Computed values

aqueous Ti(OH)2F-OTi(OH)3 + HF + H3O⁺ reaction (Ti–O cleavage, TiO2 cluster model), pathway with the new ligand coordinating to the metal first, 3 additional explicit waters, preformed etchant complex at 1 mol/L
functional: PBE0-D3(BJ)/SMD//B3LYP-D4
remark: this method missed its lab check; the vibrations don't confirm a saddle; includes the metal's uptake of water; the metal may hold too few waters; forms with a further bridge, which can be much lower, were left out
Gibbs free energy of the first transition state (Ti-F bond formation and 2 H transfers) relative to the separated reactants at 25 °C: 20.5 kJ/mol

the aqueous cleavage of the In-Sb bond of In(OH)2(H2O)-SbH2 (a cluster model of InSb) by OH⁻, 3 further explicit waters, etchant at 1 mol/L, hydrolysis
functional: ωB97M-V/SMD//B3LYP-D4
remark: this method missed its lab check; no saddle was found, so a constrained structure stands in for it; includes the metal's uptake of water; the metal may hold too few waters
ΔG‡ of the first step (concerted In–O formation and In–Sb cleavage) measured from the separated reactants at 25 °C: 67.3 kJ/mol

hydrolytic cleavage of the silicon–carbon bond of the low-k organosilicate model compound SiF3-CH3 by H3O⁺ in aqueous acid, 2 additional explicit H₂O, etchant at 1 mol L⁻¹, associative reaction path
functional: PBE0-D3(BJ)/SMD//B3LYP-D4
remark: this method missed its lab check; in ωB97M-V/SMD it lies below a neighboring minimum, so is no barrier from that side; probably too high, as the hydronium must stay beside the bond
ΔG of TS1 for Si-O bond formation at 25 °C with respect to the separate reactants: 65.3 kJ/mol

HBr attack on an InCl2(H2O)-NH2 cluster representing InN with In–N bond rupture in aqueous medium, pathway with the new ligand coordinating to the metal first, 3 additional explicit waters, preformed etchant complex at 1 mol/L
functional: r²SCAN-D4/SMD//B3LYP-D4
remark: this method missed its lab check; the vibrations don't confirm a saddle; includes the metal's uptake of water; the metal may hold too few waters
ΔG of TS1 for In-Br bond formation at 25 °C with respect to the separate reactants: -26.9 kJ/mol

the aqueous cleavage of the Ge-O bond of GeF3-OGe(OH)3 (a cluster model of GeO2) by HF with H3O⁺, 3 further explicit waters, etchant at 1 mol/L, its parts already together, associative path
functional: ωB97M-V/C-PCM//B3LYP-D4
remark: this method missed its lab check; in ωB97M-V/SMD it lies below a neighboring minimum, so is no barrier from that side
ΔG of TS1 for Ge-O bond formation at 25 °C with respect to the separate reactants: 41.0 kJ/mol
ΔG(TS3, H transfer) vs. separated reactants at 25 °C: -34.3 kJ/mol

aqueous cleavage of the Si-O bond of C8H24O4Si4 (SMILES C[Si]1(C)O[Si](C)(C)O[Si:1](C)(C)[O:2][Si](C)(C)O1, between its mapped atoms) by acid hydrolysis with H3O⁺, 3 additional explicit H₂O, etchant at 1 mol L⁻¹, associative reaction path
functional: PBE0-D3(BJ)/SMD//B3LYP-D4
remark: this method missed its lab check; a structure keeps a stray imaginary mode; probably too high, as the hydronium must stay beside the bond
Gibbs free energy difference ΔG at 25 °C of transition state 1 (Si-O formation accompanied by H transfer) with respect to the sum of the isolated reactants: 95.1 kJ/mol

aqueous cleavage of the Si-O bond of SiF2-O in the ring SiF2O(SiH2O) (a cluster model of strained SiO2) by F⁻, 3 additional explicit H₂O, etchant at 1 mol L⁻¹, associative reaction path
functional: LC-ωPBE-D3(BJ)/SMD//B3LYP-D4
remark: this method missed its lab check; no saddle was found, so a constrained structure stands in for it; in ωB97M-V/SMD it lies below a neighboring minimum, so is no barrier from that side
ΔG of TS1 for Si-F bond formation at 25 °C with respect to the separate reactants: 36.5 kJ/mol

Ge–O scission in GeH3-OH by HF(aq), 3 additional explicit H₂O, etchant at 1 mol L⁻¹, associative reaction path
functional: DLPNO-CCSD(T)/CBS//B3LYP-D4 plus ωB97M-V/SMD solvation
remark: this method missed its lab check; in ωB97M-V/SMD it lies below a neighboring minimum, so is no barrier from that side
Gibbs free energy of the first transition state (Ge-F bond formation and 2 H transfers) relative to the separated reactants at 25 °C: 82.7 kJ/mol
Gibbs free energy of TS2 (2 H transfers) relative to the separated reactants at 25 °C: 83.9 kJ/mol